DFT results

Y₄As₃Te in P6₃/mmc, hexagonal, Se substitutional on Te, 1 in 6
functional: PET-OMAD-S (machine-learned potential)
energy of substitution: -0.56 eV